First-principles data

LAK ΔSCF on r2SCAN geometries run on amorphous In-Ga-Zn oxide (In:Ga:Zn = 3:1:2), In atom (with a share of the trapped electrons; neighbours O at 2.10, 2.12, 2.29 and 2.55 Å; nearest metal In at 2.84 Å; 2.72 Å from the defect) at interstitial H (charge -1; as a hydroxyl; nearest metals Ga at 2.4 Å, In at 2.6 Å, Zn at 2.7 Å, In at 2.7 Å and In at 2.9 Å) (remark: not checked against measurements; a learned potential made the glass; metals trap two of the electrons, and in HSE06 such forms are almost never as stable as charge +1; includes a lasting rearrangement of the glass; without the cell's charged background, about 0.2 eV higher per unit of positive charge) finished: core-level In 3d binding-energy shift (relative to its element's mean in the defect-free film) = -0.10 eV
LAK ΔSCF on r2SCAN geometries run on amorphous oxide with a metal composition of In:Ga:Zn = 4:2:3, In atom (with a share of the trapped electrons; neighbours O at 2.05, 2.16, 2.20, 2.31 and 2.42 Å; nearest metal Zn at 2.98 Å; 2.14 Å from the defect) at an O vacancy holding one H (charge -1; as H on metal; the missing O was bonded to 1 In, 1 Ga and 2 Zn; nearest metals In at 1.4 Å, In at 2.1 Å, In at 2.1 Å, Zn at 3.0 Å and Ga at 3.4 Å) (remark: not checked against measurements; a learned potential made the glass; metals trap two of the electrons, and in HSE06 such forms are almost never as stable as charge +1; without the cell's charged background, about 0.2 eV higher per unit of positive charge) finished: core-level In 3d binding-energy shift (relative to its element's mean in the defect-free film) = -0.52 eV
HSE06 ΔSCF on r2SCAN geometries run on amorphous InGaZnO4, In atom (with a share of the trapped electrons; neighbours O at 2.21 and 2.41 Å; nearest metal Zn at 3.42 Å; 3.1 Å from the defect) at interstitial H (charge -1; as a hydroxyl; nearest metals Ga at 2.4 Å, In at 2.5 Å, In at 2.7 Å, In at 2.9 Å and In at 3.1 Å) (remark: not checked against measurements; a learned potential made the glass; metals trap two of the electrons, and in HSE06 such forms are almost never as stable as charge +1; includes a lasting rearrangement of the glass; without the cell's charged background, about 0.2 eV higher per unit of positive charge) finished: core-level In 3d binding-energy shift (relative to its element's mean in the defect-free film) = -0.34 eV
r2SCAN ΔSCF run on amorphous oxide with a metal composition of In:Ga:Zn = 3:1:1, In atom (with a share of the trapped electrons; neighbours O at 2.12, 2.12, 2.23, 2.33 and 2.64 Å; nearest metal In at 2.78 Å; 3.52 Å from the defect) at interstitial H (charge -1; as a hydroxyl; nearest metals Zn at 2.5 Å, Ga at 2.5 Å, Zn at 2.5 Å, In at 2.6 Å and In at 2.8 Å) (remark: not checked against measurements; a learned potential made the glass; it may ionize in a larger cell; metals trap two of the electrons, and in HSE06 such forms are almost never as stable as charge +1; includes a lasting rearrangement of the glass; without the cell's charged background, about 0.2 eV higher per unit of positive charge) finished: core-level In 3d binding-energy shift (relative to its element's mean in the defect-free film) = -0.46 eV
r2SCAN ΔSCF run on amorphous In-Ga-Zn oxide (In:Ga:Zn = 1:3:2), In atom (with a share of the trapped electrons; neighbours O at 2.20, 2.27 and 2.35 Å; nearest metal Zn at 2.88 Å; 3.05 Å from the defect) at interstitial H (charge -1; as a hydroxyl; nearest metals Ga at 2.4 Å, Zn at 2.5 Å, In at 3.1 Å, Ga at 3.4 Å and Zn at 3.7 Å) (remark: not checked against measurements; a learned potential made the glass; it may ionize in a larger cell; metals trap two of the electrons, and in HSE06 such forms are almost never as stable as charge +1; without the cell's charged background, about 0.2 eV higher per unit of positive charge) finished: core-level In 3d binding-energy shift (relative to its element's mean in the defect-free film) = -0.90 eV
HSE06 ΔSCF on r2SCAN geometries run on Si-I, substitutional In dopant next to Na at an interstitial site (In_Si–Naᵢ), charge 0, atom: In with 4 Si at 2.45 to 2.61 Å and 1 Na at 2.59 Å, part of the defect (remark: such values missed their lab check, which had only other elements; one k-point can split like atoms by about 0.3 eV) finished: core-level In 3d binding-energy shift (relative to In on Si's site at charge -1) = 0.60 eV
HSE06 ΔSCF on r2SCAN geometries run on a-InGaO (In:Ga = 3:1), In atom (with a share of the trapped electrons; neighbours O at 2.05, 2.19, 2.28 and 2.57 Å; nearest metal Ga at 2.56 Å; 3.24 Å from the defect) at interstitial H (charge -1; as a hydroxyl; nearest metals In at 2.7 Å, In at 2.7 Å, In at 2.7 Å, Ga at 2.8 Å and In at 3.2 Å) (remark: not checked against measurements; a learned potential made the glass; metals trap two of the electrons, and in HSE06 such forms are almost never as stable as charge +1; includes a lasting rearrangement of the glass; without the cell's charged background, about 0.2 eV higher per unit of positive charge) finished: core-level In 3d binding-energy shift (relative to its element's mean in the defect-free film) = -0.37 eV
LAK ΔSCF on r2SCAN geometries run on amorphous oxide with a metal composition of In:Ga:Zn = 5:1:6, In atom (neighbours O at 2.01, 2.04, 2.12 and 2.31 Å; nearest metal Zn at 3.07 Å; 2.22 Å from the defect) at an O vacancy (charge +2; the missing O was bonded to 2 In and 1 Ga; nearest metals In at 2.2 Å, Ga at 2.5 Å, Zn at 3.2 Å, Zn at 3.3 Å and In at 3.3 Å) (remark: not checked against measurements; a learned potential made the glass; includes a lasting rearrangement of the glass; without the cell's charged background, about 0.2 eV higher per unit of positive charge) finished: core-level In 3d binding-energy shift (relative to its element's mean in the defect-free film) = 0.51 eV
r2SCAN ΔSCF on HSE06 geometries run on amorphous HfO₂ film on amorphous In₂O₃, In atom (bonded to 4 O at 2.07 to 2.42 Å and 1 N at 2.10 Å; bonded to the added N; 2.3 Å into the amorphous In2O3 from the interface) at an O vacancy with added NH (charge 0; 1.0 Å into the amorphous In2O3 from the interface) in a stack (remark: atoms' shifts narrowly missed their lab check; one small model of the interface) finished: core-level In 3d binding-energy shift (relative to the same atom without the defect) = -0.14 eV
r2SCAN ΔSCF run on bixbyite In2O3 (space group Ia-3), Si on In's site next to a vacancy of In, charge -2, on the In site with 6 O at 2.18 Å and the In site with 6 O at 2.13 to 2.23 Å, atom: In with 6 O at 2.07 to 2.41 Å, 3.3 Å from the defect (remark: such values missed their lab check, which had only other elements) finished: core-level In 3d binding-energy shift (relative to the same site in the perfect crystal) = -0.72 eV, core-level In 3d binding-energy shift (relative to the mean over In's sites in the perfect crystal) = -0.71 eV, initial-state part of the In 3d shift (relative to the same site in the perfect crystal) = -0.74 eV, final-state (screening) part of the In 3d shift (relative to the same site in the perfect crystal) = 0.02 eV
r2SCAN ΔSCF run on amorphous In-Ga-Zn oxide (In:Ga:Zn = 10:1:1), In atom (neighbours O at 2.06, 2.09, 2.12, 2.15 and 2.17 Å; nearest metal In at 3.23 Å; 3.88 Å from the defect) at interstitial H (charge +1; as a hydroxyl; nearest metals Ga at 2.4 Å, In at 2.6 Å, In at 2.9 Å, In at 3.1 Å and In at 3.3 Å) (remark: not checked against measurements; a learned potential made the glass; includes a lasting rearrangement of the glass; without the cell's charged background, about 0.2 eV higher per unit of positive charge) finished: core-level In 3d binding-energy shift (relative to its element's mean in the defect-free film) = 0.15 eV
r2SCAN ΔSCF run on amorphous In-Ga oxide (In:Ga = 1:1), In atom (with a share of the trapped electrons; neighbours O at 2.14, 2.20, 2.31, 2.52 and 2.54 Å; nearest metal In at 3.04 Å; 2.67 Å from the defect) at interstitial H (charge -1; as a hydroxyl; nearest metals In at 2.4 Å, Ga at 2.5 Å, In at 2.5 Å, In at 2.7 Å and Ga at 3.0 Å) (remark: not checked against measurements; a learned potential made the glass; metals trap two of the electrons, and in HSE06 such forms are almost never as stable as charge +1; includes a lasting rearrangement of the glass; without the cell's charged background, about 0.2 eV higher per unit of positive charge) finished: core-level In 3d binding-energy shift (relative to its element's mean in the defect-free film) = -0.41 eV
HSE06 ΔSCF on r2SCAN geometries run on amorphous oxide with a metal composition of In:Ga:Zn = 2:2:1, In atom (neighbours O at 2.15, 2.18, 2.18, 2.18 and 2.31 Å; H at 1.89 Å; nearest metal Ga at 3.02 Å; 1.89 Å from the defect) at interstitial H (charge -1; as H on metal; nearest metals In at 1.9 Å, In at 1.9 Å, Zn at 3.0 Å, Ga at 3.3 Å and In at 3.4 Å) (remark: not checked against measurements; a learned potential made the glass; usually not the lowest form at this charge; without the cell's charged background, about 0.2 eV higher per unit of positive charge) finished: core-level In 3d binding-energy shift (relative to its element's mean in the defect-free film) = -0.07 eV
LAK ΔSCF on r2SCAN geometries run on amorphous oxide with a metal composition of In:Ga:Zn = 2:1:1, In atom (neighbours O at 2.05, 2.07, 2.11 and 2.31 Å; H at 1.88 Å; nearest metal Ga at 3.12 Å; 1.88 Å from the defect) at an O vacancy holding one H (charge +1; as H on metal; the missing O was bonded to 4 In; nearest metals In at 2.0 Å, In at 2.3 Å, In at 2.5 Å, In at 2.7 Å and In at 3.6 Å) (remark: not checked against measurements; a learned potential made the glass; without the cell's charged background, about 0.2 eV higher per unit of positive charge) finished: core-level In 3d binding-energy shift (relative to its element's mean in the defect-free film) = 0.13 eV
r2SCAN ΔSCF on HSE06 geometries run on amorphous Al₂O₃ film on amorphous In₃GaZn₂O₈, In atom (bonded to 6 O at 2.14 to 2.24 Å; 2.8 Å into the amorphous In3GaZn2O8 from the interface) in a stack (remark: atoms' shifts narrowly missed their lab check; one small model of the interface) finished: core-level In 3d binding-energy shift (relative to the mean line inside the amorphous In3GaZn2O8) = -0.17 eV
HSE06 ΔSCF on r2SCAN geometries run on cassiterite (O₂Sn), F dopant on an O site next to an In dopant on a Sn site (FO–InSn), charge 0, atom: In with 5 O at 2.09 to 2.14 Å and 1 F at 2.29 Å, part of the defect (remark: such values missed their lab check, which had only other elements) finished: core-level In 3d binding-energy shift (relative to In on Sn's site at charge -1) = 0.77 eV
HSE06 ΔSCF on r2SCAN geometries run on amorphous oxide with a metal composition of In:Ga:Zn = 1:1:4, metal with a share of the trapped electrons at an O vacancy (charge 0) (remark: not checked against measurements; a learned potential made the glass; some sites may ionize in a larger cell) finished: core-level In 3d binding-energy shift (relative to its element's mean in the defect-free film, mean over 6 sites where that is In) = -0.41 eV, core-level In 3d binding-energy shift (relative to its element's mean in the defect-free film, lowest of 6 sites where that is In) = -0.99 eV, core-level In 3d binding-energy shift (relative to its element's mean in the defect-free film, highest of 6 sites where that is In) = 0.21 eV, scatter (1σ) of the core-level In 3d binding-energy shift (over 6 sites where that is In) = 0.39 eV
r2SCAN ΔSCF run on amorphous In-Zn oxide (In:Zn = 1:2), In atom (neighbours O at 2.08, 2.13, 2.14, 2.20 and 2.24 Å; nearest metal Zn at 2.88 Å), defect-free, quenched sample 2 (remark: not checked against measurements; a learned potential made the glass) finished: core-level In 3d binding-energy shift (relative to its element's mean in the defect-free film) = 0.14 eV
r2SCAN ΔSCF run on amorphous In-Zn oxide (In:Zn = 1:3), In atom (with a share of the trapped electrons; neighbours O at 2.13, 2.25, 2.25 and 2.27 Å; nearest metal Zn at 2.70 Å; 4.24 Å from the defect) at interstitial H (charge -1; as a hydroxyl; nearest metals Zn at 2.2 Å, Zn at 2.3 Å, In at 2.5 Å, In at 2.6 Å and In at 2.6 Å) (remark: not checked against measurements; a learned potential made the glass; it may ionize in a larger cell; metals trap two of the electrons, and in HSE06 such forms are almost never as stable as charge +1; includes a lasting rearrangement of the glass; without the cell's charged background, about 0.2 eV higher per unit of positive charge) finished: core-level In 3d binding-energy shift (relative to its element's mean in the defect-free film) = -0.25 eV
r2SCAN ΔSCF run on amorphous In-Ga-Zn oxide (In:Ga:Zn = 1:3:6), In atom (with a share of the trapped electrons; neighbours O at 2.17, 2.17, 2.18 and 2.35 Å; nearest metal Zn at 2.91 Å; 5.68 Å from the defect) at interstitial H (charge -1; as a hydroxyl; nearest metals Ga at 2.3 Å, Zn at 2.4 Å, Zn at 2.7 Å, Zn at 2.8 Å and In at 3.0 Å) (remark: not checked against measurements; a learned potential made the glass; metals trap two of the electrons, and in HSE06 such forms are almost never as stable as charge +1; without the cell's charged background, about 0.2 eV higher per unit of positive charge) finished: core-level In 3d binding-energy shift (relative to its element's mean in the defect-free film) = -0.61 eV
HSE06 ΔSCF on r2SCAN geometries run on amorphous oxide with a metal composition of In:Ga:Zn = 4:1:1, In atom (with a share of the trapped electrons; neighbours O at 2.14, 2.15, 2.20 and 2.22 Å; nearest metal In at 3.02 Å; 1.61 Å from the defect) at an O vacancy (charge 0; the missing O was bonded to 4 In; nearest metals In at 1.6 Å, In at 2.0 Å, In at 2.2 Å, In at 2.6 Å and Ga at 3.7 Å) (remark: not checked against measurements; a learned potential made the glass; it may ionize in a larger cell) finished: core-level In 3d binding-energy shift (relative to its element's mean in the defect-free film) = -0.55 eV
HSE06 ΔSCF on r2SCAN geometries run on amorphous In-Zn oxide (In:Zn = 5:1), In atom (with a share of the trapped electrons; neighbours O at 2.13, 2.28 and 2.31 Å; nearest metal In at 3.19 Å; 3.54 Å from the defect) at interstitial H (charge -1; as a hydroxyl; nearest metals Zn at 2.4 Å, Zn at 2.5 Å, In at 2.7 Å, In at 2.7 Å and In at 3.5 Å) (remark: not checked against measurements; a learned potential made the glass; it may ionize in a larger cell; metals trap two of the electrons, and in HSE06 such forms are almost never as stable as charge +1; includes a lasting rearrangement of the glass; without the cell's charged background, about 0.2 eV higher per unit of positive charge) finished: core-level In 3d binding-energy shift (relative to its element's mean in the defect-free film) = -0.50 eV
LAK ΔSCF on r2SCAN geometries run on a-InZnO (In:Zn = 1:5), In atom (neighbours O at 2.04, 2.08, 2.12, 2.13 and 2.20 Å; nearest metal Zn at 2.86 Å), defect-free, quenched sample 2 (remark: not checked against measurements; a learned potential made the glass) finished: core-level In 3d binding-energy shift (relative to its element's mean in the defect-free film) = -0.57 eV
r2SCAN ΔSCF run on amorphous oxide with a metal composition of In:Ga:Zn = 1:1:2, In atom (neighbours O at 2.06, 2.10, 2.31 and 2.32 Å; H at 1.72 Å; nearest metal Zn at 3.08 Å; 1.72 Å from the defect) at an O vacancy holding one H (charge +1; as H on metal; the missing O was bonded to 2 In and 2 Zn; nearest metals In at 1.9 Å, Zn at 2.5 Å, In at 2.6 Å, Zn at 3.0 Å and Zn at 3.4 Å) (remark: not checked against measurements; a learned potential made the glass; without the cell's charged background, about 0.2 eV higher per unit of positive charge) finished: core-level In 3d binding-energy shift (relative to its element's mean in the defect-free film) = 0.20 eV